{"formula": "CaNi(CO₃)₂", "sg": "R3̄, #148", "xc": "Boltzmann equation in r²SCAN+U", "remark": "without scattering by spins", "κ_L,max/κ_L,min at room temperature from the r²SCAN+U phonon BTE": 1.21, "r2SCAN+U phonon thermal conductivity at room temperature in the direction of poorest heat conduction [W/mK]": 6.06, "Tr(κ_ph)/3 at room temperature from the phonon Boltzmann equation at the r2SCAN+U level [W/mK]": 6.90}